Simulation summary

Calculations on HfTiSi (Ima2) with r²SCAN (remark: without LO-TO splitting) yield an ω_max(Γ) of 394 1/cm.
With HSE, we obtain for Re3Si4 (I4/mmm) (at 16 GPa) (remark: without LO-TO splitting) an ω_max(Γ) of 476 1/cm.
Calculations on AlIn5N6 (P-4m2, No. 115) with GGA-PBEsol (remark: without LO-TO splitting) yield an ω_max(Γ) of 628 1/cm.
With GGA-PBEsol, we obtain for ZnIn2SiP4 (I-42m) (remark: without LO-TO splitting) an ω_max(Γ) of 447 1/cm.